compound; symmetry; method; formation energy [eV/atom]; experiment
CoNi5Si3; P21/m, monoclinic; DFT (r2SCAN); -0.5; -
elemental bismuth; I41/amd, tetragonal; DFT-PBEsol; 0.0; -
AgCo2InTe6; P21; r2SCAN+rVV10; -0.2; -
ErRu3O9; R-3m, rhombohedral; DFT (r2SCAN); -1.6; -
Co2BPSe6; P1, triclinic; r2SCAN+rVV10; -0.2; -
MnIr; P63/mmc; DFT (r2SCAN); -0.4; -
Fe6GaGe; P4/mmm; DFT (r2SCAN); -0.1; -
Ir4B; Cmcm, orthorhombic; DFT (r2SCAN); 0.1; -
BeSn2N2; P21; r2SCAN+rVV10; -0.3; -
Na2CdSiO4; Pc, monoclinic; DFT (r2SCAN); -2.2; -
Ga2SiO5; P21/m, monoclinic; DFT (r2SCAN); -2.4; -
SrAu4S3; Ibam, orthorhombic; DFT (r2SCAN); -0.6; -
LaFe4Al8; P1, triclinic; DFT (r2SCAN); -0.3; -
Ag3PtSbTe4; P21/c, monoclinic; r2SCAN+rVV10; -0.2; -
CuMoO3; P21/m, monoclinic; DFT (r2SCAN); -1.6; -
Ni7IrTa4Te8; Cm, monoclinic; DFT (r2SCAN); -0.4; -
InAlNbTe5; P-1; r2SCAN+rVV10; -0.5; -
LISe; R-3m, rhombohedral; DFT (r2SCAN); -1.0; -
Ti5SiSb2; Pnma; DFT (r2SCAN); -0.6; -
InBS3; C2/c; r2SCAN+rVV10; -0.5; -
Al2TaO5; P1, triclinic; DFT (r2SCAN); -3.1; -
LuZrO3F; P21; DFT (r2SCAN); -3.9; -
AlWO5; P-1, triclinic; HSE06+D3; -2.3; -
NiPd2F6; Pnnm, orthorhombic; r2SCAN+U; -1.7; -
Bi2CuInO6; P-1, triclinic; HSE06+D3; -1.1; -
CuHfVO5; P-1, triclinic; DFT (r2SCAN); -2.6; -
La6VN; I4mm, tetragonal; DFT (r2SCAN); -0.3; -
KBiO2; Fdd2, orthorhombic; optB86b-vdW; -1.5; -
CmNi; Cmcm, orthorhombic; DFT (r2SCAN); -0.3; -
Li2MgFeO4; C2221, orthorhombic; r2SCAN+U; -2.2; -
Mn2HSBr; I4mm; r2SCAN+rVV10; -0.7; -
magnesium selenide; P42/mnm, tetragonal; DFT (r2SCAN); -1.4; MgSe (rocksalt, Fm-3m): formation enthalpy = -272.3 kJ/mol (298 K)